rev-vdW-DF2 predicts that AlB3N4 [Pmm2, orthorhombic] (remark: doubtful) has a harmonic mean of the directional hole effective masses of 1.138 m0.